Calculated properties

formula & case & method & remark & result \\
\hline
HCl adsorbate on a bare germanium (100) substrate, p(2×2) buckled-dimer surface & coverage 0.78 per nm², intact & rev-vdW-DF2//r2SCAN+rVV10 & the same calculation in r2SCAN+rVV10 missed its lab check; at best metastable, as a reacted form is lower in r2SCAN+rVV10 & energy of adsorption, negative when adsorption is favorable -0.33 eV \\
gaseous W(O)H2⁻ & doublet, anion of: dihydridooxotungsten & ωB97X-D3(BJ) & a ground state's spin is unsure & harmonic normal-mode frequency no. 1 of 6 counted from the lowest 425 1/cm; harmonic normal-mode frequency no. 2 of 6 counted from the lowest 514 1/cm; harmonic normal-mode frequency no. 3 of 6 counted from the lowest 689 1/cm; harmonic normal-mode frequency no. 4 of 6 counted from the lowest 1021 1/cm; harmonic normal-mode frequency no. 5 of 6 counted from the lowest 1710 1/cm; harmonic normal-mode frequency no. 6 of 6 counted from the lowest 1763 1/cm \\
a shorted capacitor of tetragonal (P4mm) BaTiO3 (001) between SrO-ended SrRuO3(001) electrodes & 17 cation planes thick, ending in TiO2, at -2% biaxial strain, cubic perovskite SrRuO3 strained to fit the film, abrupt single-domain model & r2SCAN+rVV10 & this method missed its lab check; sensitive to spin; a band edge is near the Fermi level in r2SCAN+rVV10, so carriers may spill into the film; includes any change in the interface's bonding & change in electron barrier height on polarisation reversal (pointing away from the electrode minus towards it) 1.24 eV; n-type SBH difference between polarization states (away from minus toward the electrode, scaled to large film thickness) 1.68 eV; effective screening length λ_eff 0.166 angstrom \\
amorphous In-Ga-Zn oxide (In:Ga:Zn = 1:1:2) & Zn atom (bonded to 4 O; 3.43 Å from the defect) at an O vacancy holding one H (charge -1; as H on metal; the missing O was bonded to 2 Ga and 1 Zn; nearest metals In at 1.8 Å, Zn at 2.1 Å, Ga at 2.7 Å, In at 3.0 Å and Ga at 3.1 Å) & r²SCAN & such values missed their lab check; a learned potential made the glass; it may ionize in a larger cell; metals trap two of the electrons, and in HSE06 such forms are almost never as stable as charge +1; the sign means little, as η is near 1 & nuclear quadrupole coupling constant C_Q of ⁶⁷Zn -15.9 MHz; ηQ 0.94 \\
H at an O vacancy site in amorphous In Ga oxide with In and Ga in the atomic ratio 1:2 & mean over sites & DD-PBE0 + transition-state theory with r2SCAN prefactors & a learned potential made the glass; not checked against measurements & base-10 logarithm of the transition-state-theory rate (per second) for metal-bound H to hydroxyl conversion over the lowest barrier, q = +1, 100 °C -3.3; base-10 logarithm of the transition-state-theory rate (per second) for metal-bound H to hydroxyl conversion over the lowest barrier, q = +1, 250 °C 1.5; base-10 logarithm of the transition-state-theory rate (per second) for metal-bound H to hydroxyl conversion over the lowest barrier, q = +1, 400 °C 4.1 \\
amorphous Al₂O₃ surface bearing 7.2 OH groups per nm² & methanethiol adsorbed, 1.11 nm² cell, gas at 10 Pa & transition-state theory on ωB97M-V//r2SCAN+rVV10 & not checked against measurements; one patch of a glass that a learned potential made; the slab has a lower form & log10 of the equilibrium fractional coverage by the intact molecule at 250 °C, ignoring reactions -5.6 \\
BuSH adsorbed on TiN(111), with a full layer of NH in the places of the next N & coverage 1.08 per nm², intact & r2SCAN+rVV10 & an idealized termination & energy cost of deforming the surface to its adsorbed geometry 0.03 eV; deformation energy of the adsorbate 0.01 eV; adsorbate-surface interaction energy E_int at the adsorbed geometry -0.64 eV; nonlocal dispersion component of E_ads -0.40 eV \\
(Mg, H) co-doped anatase TiO₂ (1 Mg_Ti + 2 H_i in 16 f.u.) & lowest arrangement found, stress-free, space group P1 & LDA & not checked against measurements & computed bandgap energy 2.15 eV \\
H-covered (0001̄) surface of 4H-SiC & reaction SiHCl(g) + H* → SiH2Cl* (insertion in a surface bond) at a surface C atom, 0.98 nm² cell & HSE06-D3(BJ)//r2SCAN+rVV10 & not checked against measurements & energy barrier measured from the adsorbed state 1.01 eV; transition-state energy relative to the separated reactants 0.47 eV; energy barrier of the reverse step 3.23 eV; overall barrier height, largest energy difference between any state and a later, higher one 1.01 eV \\
the reaction MoI2* + H* → MoI* + HI* on Mo(321) & - & harmonic transition-state theory on optB88-vdW//rev-vdW-DF2 & the same calculation in rev-vdW-DF2 missed its lab check on barriers; no saddle, and the path may rise further & lg(kf/s⁻¹) at 200 °C, site-normalised, unit coverages -13.4; lg(kf/s⁻¹) at 300 °C, site-normalised, unit coverages -8.6; lg(kf/s⁻¹) at 400 °C, site-normalised, unit coverages -5.3 \\
formation of rearranged CF₃CH₂⁺ from CF₃CH₂CF₃ by electron impact in the gas phase (other products: CF₃ + 2e⁻) & parent molecule: 1,1,1,3,3,3-hexafluoropropane & PBE0-D3(BJ)//ωB97X-D3(BJ) & - & 0 K thermochemical limit for the reaction 12.94 eV \\
Co(CO)₃(NO) adsorbate on the (101) surface of α-cristobalite SiO₂ with a single silanol coverage of 4.9 per nm² & coverage 0.61 per nm², intact & r2SCAN+rVV10 & - & q_ads (Bader, net) 0.00 e; ΔE_vac on adsorption -0.04 eV \\